Within r2SCAN meta-GGA, La6Ga2N [C2/m] is found to have an unscreened free-carrier plasma energy ħω_p of 2.36 eV, a lowest unscreened intraband plasma energy over electric-field directions of 2.18 eV, a lowest bulk plasmon energy of 9.24 eV, a plasmonic figure of merit −ε′/ε″ at 633 nm of 0.18, a solar absorptance at zero transmittance of 41 % and a daylight transmission at 10 nm thickness of 25 %. Within r2SCAN+rVV10, CsTcBr6 [C2/m] is found to have a mean net atomic charge of Cs from Bader analysis of 0.86 e, a mean net atomic charge of Tc from Bader analysis of 1.44 e and a mean net atomic charge of Br from Bader analysis of -0.38 e.